Simulation summary

diffusion of the Si self-interstitial along the coincidence interface of B20 CoSi(001) with Ru(0001), coincidence lattice with 5:15 surface cells, θ = 11.6°, ε(Ru) = 2.5%, -1.4% by PBEsol (remark: the same calculation in r2SCAN missed its lab check; an idealized interface; not relaxed in its magnetic state; the defect's lowest form includes an antisite, and might come apart; the interface was relaxed in a higher electronic state) => defect formation energy at the boundary minus that of the same defect in bulk CoSi -4.97 eV